DFT results

OH-terminated α-cristobalite SiO2(101) bearing 4.9 single Si–OH groups per square nanometer, surface O atom (bonded to H and Si, and to Hf of the adsorbate; level with the adsorbate-free surface's top heavy atom) beside the adsorbed product of the step Hf-O-H* + HfCl4 → Hf-O-HfCl3* + HCl (earlier: HfCl4 binds at O-H and loses Cl as HCl, then H2O replaces the grafted group's Cl with OH, releasing HCl (three times)), surface coverage 0.61 nm⁻²
functional: HSE06 ΔSCF on r2SCAN+rVV10 geometries
remark: its lab check passed, but had no case like this; the product may have lower forms
O 1s binding energy (referenced to the vacuum level of the adsorbate-free surface, calibrated to one measured line): 539.86 eV
O 1s relative binding energy (substrate line set to zero): 1.91 eV

clean MgO(100), surface O atom (bonded to H and 5 Mg; donating 2 H bonds to O; 0.1 Å above the adsorbate-free surface's top heavy atom) beside reacted HCOOH (split into CHO2 (on Mg) and H (on O)), surface coverage 0.71 nm⁻²
functional: PBEsol ΔSCF on r2SCAN+rVV10 geometries
remark: other products may be lower
O 1s binding energy (referenced to the vacuum level of the adsorbate-free surface, calibrated to one measured line): 536.37 eV
O 1s relative binding energy (substrate line set to zero): 2.33 eV

hydroxylated monoclinic HfO2(-111), with 2.3 terminal OH and 2.3 bridging OH per nm², surface O atom (bonded to Hf, and to Si of the adsorbate; 0.1 Å above the adsorbate-free surface's top heavy atom) beside reacted Si(nPr)Cl3 (split into C3H7Cl2Si (on Hf and O) and Cl (on Hf)), coverage 0.76 per nm²
functional: r2SCAN ΔSCF on r2SCAN+rVV10 geometries
remark: its lab check passed, but had no case like this; other products may be lower
O 1s binding energy (referenced to the vacuum level of the adsorbate-free surface, calibrated to one measured line): 535.90 eV
O 1s relative binding energy (substrate line set to zero): 0.70 eV
ΔBE_initial(O 1s) vs. substrate peak: 0.00 eV
final-state term of ΔE_B(O 1s) relative to the substrate peak: 0.70 eV

gaseous pentaethoxotantalum (Ta(OEt)5), O atom (bonded to C and Ta; one of 5 alike), isolated molecule
functional: RPBE ΔSCF on r2SCAN+rVV10 geometries
remark: its lab check passed, but lacked some of these elements
O 1s BE (vs. E_vac, one-point calibration to experiment): 536.55 eV
O 1s core-level shift with respect to O bound to 2 H atoms in gaseous H2O: -3.35 eV

gaseous tetraethoxohafnium (Hf(OEt)4), O atom (bonded to C and Hf; one of 4 alike), isolated-molecule calculation
functional: PBEsol ΔSCF on r2SCAN+rVV10 geometries
remark: its lab check passed, but lacked some of these elements
O 1s BE (vs. E_vac, one-point calibration to experiment): 536.68 eV
O 1s core-level shift with respect to O bound to 2 H atoms in gaseous H2O: -3.22 eV

0.25 ML O(fcc)/Ir(111)-(2×2), O atom (in CO; bonded to C) of reacted COS (split into CO (on Ir) and S (on Ir)), surface coverage 0.98 nm⁻²
functional: PBEsol ΔSCF on r2SCAN+rVV10 geometries
remark: its lab check passed, but had no case like this; other products may be lower
O 1s core-level binding energy (CLBE, Fermi-level reference, aligned to one measured peak): 532.21 eV

metal-insulator-metal stack (monoclinic HfO2(001), Ti3AlC(001) electrodes), O atom (bonded to 4 Hf at 2.06 to 2.33 Å; 3.9 Å into the monoclinic HfO2(001) from the electrode's outer plane) in a stack
functional: LAK ΔSCF on r2SCAN geometries
remark: atoms' shifts narrowly missed their lab check; one small model of the interface; the stack's own moments are left out; the oxide's binding energies are probably too high
O 1s core-electron binding energy (CEBE) from the Fermi level, with one-line calibration to experiment: 531.84 eV

bare CoSi2(111), ending in a Si-Co-Si trilayer, O atom (bonded to H and C) of intact adsorbed EtCOOH, coverage 0.91 per nm²
functional: RPBE ΔSCF on r2SCAN+rVV10 geometries
remark: its lab check passed, but had no case like this; at best metastable, as a reacted form is lower
O 1s core-level binding energy (CLBE, Fermi-level reference, aligned to one measured peak): 533.34 eV

amorphous Al2O3 with 7.2 OH per nm², surface O atom (bonded to 3 Al; 3.0 Å below the adsorbate-free surface's top heavy atom) beside intact adsorbed Si(nPr)Cl3, coverage 0.90 per nm²
functional: HSE06 ΔSCF on r2SCAN+rVV10 geometries
remark: its lab check passed, but had no case like this; one small patch, and a learned potential made the glass; the surface is metastable, as it has a lower form; at best metastable, as a reacted form is lower; a bond of the surface opens
O 1s binding energy (referenced to the vacuum level of the adsorbate-free surface, calibrated to one measured line): 535.59 eV
O 1s relative binding energy (substrate line set to zero): -0.40 eV

clean TiN(100), O atom (bonded to C, and to Ti of the surface; O-C 1.17 Å, O-surface Ti 2.46 Å; one of 3 alike) of intact adsorbed Mo(CO)6, surface coverage 0.86 nm⁻²
functional: PBEsol ΔSCF on r2SCAN+rVV10 geometries
remark: its lab check passed, but had no case like this
O 1s core-level binding energy (CLBE, Fermi-level reference, aligned to one measured peak): 533.35 eV

bare Al(111) surface, O atom (in C8H10O2Ru; bonded to C; one of 2 alike) of the adsorbed product of the step Ru(dmbd)(CO)3 → Ru(dmbd)(CO)2* + CO* (dmbd = 2,3-dimethylbutadiene), surface coverage 0.91 nm⁻²
functional: PBEsol ΔSCF on r2SCAN+rVV10 geometries
remark: its lab check passed, but had no case like this; the product may have lower forms
O 1s core-level binding energy (CLBE, Fermi-level reference, aligned to one measured peak): 532.85 eV

TaN(001)–amorphous HfO2–TaN(001) junction, mean line of the regular O atoms 3 to 5.5 Å from the metal in the amorphous HfO2 in a stack
functional: PBEsol ΔSCF on r2SCAN geometries
remark: one small model of the interface; the oxide's binding energies are probably too high
O 1s core-electron binding energy (CEBE) from the Fermi level, with one-line calibration to experiment: 531.48 eV

bare AlN(10-10), O atom (bonded to C, and to Al of the surface) of intact adsorbed HCOOH, coverage 1.08 per nm²
functional: PBEsol ΔSCF on r2SCAN+rVV10 geometries
remark: its lab check passed, but had no case like this; at best metastable, as a reacted form is lower
O 1s binding energy (referenced to the vacuum level of the adsorbate-free surface, calibrated to one measured line): 535.57 eV

amorphous Al2O3 between TiN(001) electrodes with 5.2 more O per nm², O atom (bonded to 1 Ti at 1.70 Å and 1 Al at 1.84 Å with an angle of 172°; 1.9 Å into the amorphous Al2O3 from the electrode's outer plane) in a stack
functional: LAK ΔSCF on r2SCAN geometries
remark: atoms' shifts narrowly missed their lab check; one small model of the interface; the stack has a lower, rebuilt form; the oxide's binding energies are probably too high
O 1s core-electron binding energy (CEBE) from the Fermi level, with one-line calibration to experiment: 529.35 eV

bare a-InGaZnO4, surface O atom (bonded to Ga and In, and to Cl of the adsorbate; 0.1 Å above the adsorbate-free surface's top heavy atom) beside reacted ClF3 (split into ClF2 (on In and O) and F (on Zn)), surface coverage 0.86 nm⁻²
functional: PBEsol ΔSCF on r2SCAN+rVV10 geometries
remark: its lab check passed, but had no case like this; one small patch, and a learned potential made the glass; other products may be lower; less sure, as electrons probably drifted into a level that the hole pulls down
O 1s binding energy (referenced to the vacuum level of the adsorbate-free surface, calibrated to one measured line): 539.63 eV
O 1s relative binding energy (substrate line set to zero): 3.54 eV

clean NiAl(110), O atom (bonded to C, and to Al of the surface) of intact adsorbed HCOOH, surface coverage 1.08 nm⁻²
functional: RPBE ΔSCF on r2SCAN+rVV10 geometries
remark: its lab check passed, but had no case like this
O 1s core-level binding energy (CLBE, Fermi-level reference, aligned to one measured peak): 530.64 eV

hydroxylated (0001) slab of wurtzite ZnO (bridging OH: 5.6 nm⁻²), surface O atom (bonded to H and Zn, and to B of the adsorbate; 0.7 Å above the adsorbate-free surface's top heavy atom) beside reacted BCl3 (split into BCl (on O) and 2 × Cl (on Zn)), surface coverage 0.92 nm⁻²
functional: r2SCAN ΔSCF on r2SCAN+rVV10 geometries
remark: its lab check passed, but had no case like this; the slab has an unscreened polarization field; the slab's own field lowers the top's lines by roughly 0.2 eV against the substrate's; other products may be lower
O 1s binding energy (referenced to the vacuum level of the adsorbate-free surface, calibrated to one measured line): 536.91 eV
O 1s relative binding energy (substrate line set to zero): 3.64 eV
ΔBE_initial(O 1s) vs. substrate peak: 1.88 eV

gaseous trimethoxy(propyl)silane (Si(nPr)(OMe)3), O atom (bonded to C and Si; one of 3 alike), isolated-molecule calculation
functional: HSE06 ΔSCF on r2SCAN+rVV10 geometries
O 1s BE (vs. E_vac, one-point calibration to experiment): 537.74 eV
O 1s core-level shift with respect to O bound to 2 H atoms in gaseous H2O: -2.16 eV

Mo(110), with half a layer of O in threefold hollows (2×1), O atom (bonded to S, and to Mo of the surface) of intact adsorbed MeSO3H, coverage 0.89 per nm²
functional: PBEsol ΔSCF on r2SCAN+rVV10 geometries
remark: its lab check passed, but had no case like this; at best metastable, as a reacted form is lower
O 1s core-level binding energy (CLBE, Fermi-level reference, aligned to one measured peak): 532.27 eV

bare Cu(111), O atom (bonded to C; O-C 1.17 Å; one of 2 alike) of intact adsorbed tricarbonyl(1,3-cyclohexadiene)ruthenium, coverage 1.14 per nm²
functional: PBEsol ΔSCF on r2SCAN+rVV10 geometries
remark: its lab check passed, but had no case like this; at best metastable, as a reacted form is lower
O 1s core-level binding energy (CLBE, Fermi-level reference, aligned to one measured peak): 531.81 eV

(0001) face of ruthenium with 25% of its hcp hollows filled by oxygen in a 2×2 superstructure, surface O atom (bonded to 3 Ru, and to B of the adsorbate; 0.1 Å above the adsorbate-free surface's top heavy atom) beside intact adsorbed BMe3, surface coverage 0.99 nm⁻²
functional: RPBE ΔSCF on r2SCAN+rVV10 geometries
remark: its lab check passed, but had no case like this
O 1s core-level binding energy (CLBE, Fermi-level reference, aligned to one measured peak): 530.70 eV

gaseous trimethoxo(pentamethylcyclopentadienyl)titanium (Ti(C5Me5)(OMe)3), O atom (bonded to C and Ti; one of 3 alike), isolated-molecule calculation
functional: r2SCAN ΔSCF on r2SCAN+rVV10 geometries
O 1s BE (vs. E_vac, one-point calibration to experiment): 536.20 eV
O 1s core-level shift with respect to O bound to 2 H atoms in gaseous H2O: -3.70 eV
initial-state term of ΔE_B(O 1s) relative to O attached to 2 H in H2O gas: -0.87 eV
electronic relaxation part of the oxygen 1s XPS shift, referenced to O attached to 2 H in H2O vapour: -2.83 eV

am-Ta2O5 with a surface OH concentration of 4.7 per nm²
functional: r2SCAN ΔSCF on r2SCAN+rVV10 geometries
remark: its lab check passed, but had no case like this; one small patch, and a learned potential made the glass; the surface is metastable, as it has a lower form
oxygen 1s ionisation energy (interior line, approx. 6 Å below the surface, relative to vacuum, calibrated against a single measured line): 535.23 eV

monoclinic HfO2(010) film with Mo(110) top and bottom electrodes and 5.6 × 10¹⁴ cm⁻² of extra oxygen, O atom (bonded to 3 Hf at 2.03 to 2.15 Å; 3.9 Å into the monoclinic HfO2(010) from the electrode's outer plane) in a stack
functional: PBEsol ΔSCF on r2SCAN geometries
remark: atoms' shifts narrowly missed their lab check; one small model of the interface; the oxide's binding energies are probably too high
O 1s core-electron binding energy (CEBE) from the Fermi level, with one-line calibration to experiment: 530.80 eV

(2×1)-reconstructed Si(100) surface with each dimer atom capped by one Cl, O atom (bonded to Ru, and to Si of the surface; one of 2 alike) of intact adsorbed RuO4, surface coverage 0.85 nm⁻²
functional: r2SCAN ΔSCF on r2SCAN+rVV10 geometries
remark: its lab check passed, but had no case like this; at best metastable, as a reacted form is lower; a bond of the surface opens; less sure, as electrons probably drifted into a level that the hole pulls down
O 1s binding energy (referenced to the vacuum level of the adsorbate-free surface, calibrated to one measured line): 536.39 eV

bare (0001) face of beta-Si3N4, O atom (bonded to H and C) of intact adsorbed acetic acid, surface coverage 0.67 nm⁻²
functional: PBEsol ΔSCF on r2SCAN+rVV10 geometries
remark: its lab check passed, but had no case like this; the surface is metastable, as it has a lower form; at best metastable, as a reacted form is lower
O 1s binding energy (referenced to the vacuum level of the adsorbate-free surface, calibrated to one measured line): 538.02 eV

GaN(10-10) fully covered with Ga-NH2 and N-H groups (one NH2 per top Ga, one H per top N), O atom (in ClMoO2; bonded to Mo; accepting an H bond from N) of the adsorbed product of the step N-H* + MoO2Cl2 → N-MoO2Cl* + HCl, surface coverage 1.01 nm⁻²
functional: r2SCAN ΔSCF on r2SCAN+rVV10 geometries
remark: its lab check passed, but had no case like this; the product may have lower forms
O 1s binding energy (referenced to the vacuum level of the adsorbate-free surface, calibrated to one measured line): 534.27 eV

gaseous methyltrioxorhenium (ReO3Me), O atom (bonded to Re; one of 3 alike), isolated-molecule calculation
functional: PBEsol ΔSCF on r2SCAN+rVV10 geometries
remark: its lab check passed, but lacked some of these elements
O 1s BE (vs. E_vac, one-point calibration to experiment): 538.37 eV
O 1s core-level shift with respect to O bound to 2 H atoms in gaseous H2O: -1.53 eV

hydroxylated (-111) surface of monoclinic ZrO2 with 4.5 bridging OH groups per nm², O atom (bonded to Mo, and to Zr of the surface) of intact adsorbed MoO2Cl2, surface coverage 0.75 nm⁻²
functional: PBEsol ΔSCF on r2SCAN+rVV10 geometries
remark: its lab check passed, but had no case like this; a bond of the surface opens
O 1s binding energy (referenced to the vacuum level of the adsorbate-free surface, calibrated to one measured line): 535.68 eV
O 1s relative binding energy (substrate line set to zero): 0.85 eV

gaseous acetic acid (AcOH), O atom (bonded to C), isolated-molecule calculation
functional: RPBE ΔSCF on r2SCAN+rVV10 geometries
O 1s BE (vs. E_vac, one-point calibration to experiment): 538.09 eV
O 1s core-level shift with respect to O bound to 2 H atoms in gaseous H2O: -1.81 eV

orthorhombic-phase Hf0.5Zr0.5O2 with TiN(111) top and bottom electrodes and 5.6 O atoms added per nm², O atom (bonded to 2 Zr at 2.08 to 2.28 Å and 2 Hf at 2.16 to 2.21 Å; 2.4 Å from the defect's centre; 4.1 Å into the orthorhombic Hf0.5Zr0.5O2 from the electrode's outer plane that the polarization points away from) at an O vacancy (3.8 Å into the orthorhombic Hf0.5Zr0.5O2 from the electrode's outer plane that the polarization points away from) in a stack
functional: PBEsol ΔSCF on r2SCAN geometries
remark: atoms' shifts narrowly missed their lab check; one small model of the interface; the oxide has a head-to-head domain wall; the oxide's binding energies are probably too high
O 1s core-electron binding energy (CEBE) from the Fermi level, with one-line calibration to experiment: 531.81 eV